Simulation summary

r²SCAN+D3(BJ) predicts that SiSbSe₃ (R-3) has a bulk modulus B0 of 29 GPa.

HISS gives Ti2NbMoN2 (Imm2) (on the lattice of Ti2VMoN2) a computed VBM–CBM gap of 0.00 eV.

LAK gives C15 Cr₂Zr (Fd-3m) a density of electronic states g(E) within roughly 0.2 eV on either side of the Fermi level of 0.571 states/eV per atom.

SCAN+rVV10 gives Al₂RhZr (P4/mmm) a cell volume per atom of 16.1 Å³/atom.